According to a mean-field microkinetic model on optB88-vdW//rev-vdW-DF2 (worse than guessing on published processes), thermal Ir ALD on Ir(111) (Ir(acac)3 + H$_{2}$) (doses: 10 Pa for 2 s then 100 Pa for 10 s, with 5 s purges, acac: acetylacetonate) (remark: this model missed its lab check; the model has no sink for the precursor's carbon, so any that stays limits growth; no growth of Ir, with solid C favoured; that may be false, as this functional puts deposition too far uphill) has a net Ir growth per cycle (100 °C) of 0.00 atoms/nm² and a net Ir growth per cycle (200 °C) of 0.10 atoms/nm².
At the a mean-field microkinetic model on optB88-vdW//rev-vdW-DF2 (worse than guessing on published processes) level, the IrCl3–purge–Si2H6–purge sequence for thermal ALD of IrSi on the Si-terminated IrSi(011) substrate (lattice constants b < a < c) (doses: 10 Pa for 2 s then 100 Pa for 10 s, with 5 s purges) (remark: this model missed its lab check; growth from the precursor alone may be false; some by-products' volatility is assumed; saturation is unsure, as dense layers rebuild the surface; unlimited, CVD-like growth from an endless supply of gas, off the film's composition) shows a net Ir growth per cycle (400 °C) of 2100 atoms/nm² and a net Si growth per cycle (400 °C) of 3400 atoms/nm².